Simulation summary

At the HSE06 hybrid DFT level, CrTa2O5N in No. 8 shows a calculated minimum direct energy gap of 3.21 eV and a calculated electronic band gap E_g with SOC included of 3.21 eV. According to r2SCAN meta-GGA, V2Ni4Pt3 in No. 2 has a Ni–Ni nearest-neighbor distance of 2.51 Å, a closest V–Pt contact distance of 2.52 Å and a closest Ni–Pt contact distance of 2.58 Å.